Simulation summary

Q: What does r2SCAN give for the (1 0 3) surface of LaNi<sub>2</sub>Ge<sub>2</sub> [I4/mmm] (outermost layer Ni, subsurface Ge)?
A: The tensile surface stress averaged over directions is -0.5 N/m.

Q: What does r2SCAN give for the (10-14) surface of BaMo2(PO4)3 [R-3c] (ending in 2 O over Mo)?
A: The tensile surface stress averaged over directions is 0.0 N/m.